Computed values

a 6-layer stack of WSe2 in AbA CaC AbA CaC AbA BcB stacking, sites lettered from the bottom, anions in capitals; HSE06 on r2SCAN+rVV10 geometries (remark: not checked against measurements); mean electrostatic potential at the atomic positions in layer 2 referenced to that in layer 1 (bottom layer counted first): 51.8 mV; mean electrostatic potential at the atomic positions in layer 3 referenced to that in layer 2 (bottom layer counted first): -44.2 mV; mean electrostatic potential at the atomic positions in layer 4 referenced to that in layer 3 (bottom layer counted first): 44.4 mV; mean electrostatic potential at the atomic positions in layer 5 referenced to that in layer 4 (bottom layer counted first): -45.9 mV; mean electrostatic potential at the atomic positions in layer 6 referenced to that in layer 5 (bottom layer counted first): -52.5 mV
MoSe2 multilayer of 5 layers stacked AbA/CaC/BcB/CaC/AbA from the bottom up, stacking written from the bottom layer up, anion sites capitalized; rev-vdW-DF2 with spin-orbit coupling (remark: not checked against measurements); mean electrostatic potential at the atomic positions in layer 2 referenced to that in layer 1 (bottom layer counted first): 63.1 mV; mean electrostatic potential at the atomic positions in layer 3 referenced to that in layer 2 (bottom layer counted first): 52.7 mV; mean electrostatic potential at the atomic positions in layer 4 referenced to that in layer 3 (bottom layer counted first): -52.7 mV; mean electrostatic potential at the atomic positions in layer 5 referenced to that in layer 4 (bottom layer counted first): -63.1 mV